Simulation summary

crystal, symmetry, functional, ⟨d⟩ from the Zr site to its 6 NNs [angstrom]
HfZrSe4, "C2/m, No. 12", r2SCAN+rVV10, 2.690